Simulation summary

r²SCAN+rVV10 predicts that Ge3TeSe2 in Cmc21 has a layer ionisation energy of 5.26 eV, a layer electron affinity of 3.65 eV, a layer thickness between outermost nuclei of 2.20 Å, a layer spacing in the crystal of 5.52 Å and a shortest contact between layers of 3.71 Å.

DFT (r2SCAN) gives the (1 0 -1) double perovskite Sr2CaIrO6 surface (terminated by O over O) a calculated gap at face of 0.12 eV.

hybrid DFT (HSE06) predicts that the (0 0 1) Ag2 In2 S3 Se1 surface in C2 (terminated by S over In, from the bulk band edges) has an electron affinity of 5.0 eV.

DFT (r2SCAN) predicts that the (01-1) surface of Pr2Mn3Sb4S12 in P-1 (ending in S over S, from the bulk band edges) (remark: 4f levels left out) has an ionization energy of 5.2 eV.